formula; system; theory; remark; net atomic charge on the attacked Ta (Bader) [e]; net Bader charge on the departing O [e]
amorphous Ta2O5 network; reaction Ta-O + H2O → Ta-OH + H-O of one molecule with one Ta-O bond, before exposure to the molecule, at a single typical 2.07 Å bond, target Ta 6-fold coordinated by O, leaving O 3-fold by Ta at 106° and 106° to the bond; r²SCAN+rVV10; a learned potential made the glass; 2.95; -1.24